compound	symmetry	system	functional	ε_zz (z normal to the (0001) plane) [%]
ScCo₄Si	P-6m2, hexagonal	-1.2% biaxial strain in the (0001) plane	PBE	1.027
CuAlTi2O6	R3	-2.25% biaxial strain in the (0001) plane	r2SCAN	1.833
Zn₄Ta₂O₉	P-3c1, trigonal	-1% biaxial strain in the (0001) plane	r2SCAN	0.817
KScO₂	R-3m, rhombohedral	-1.6% biaxial strain in the (0001) plane	PBE	0.610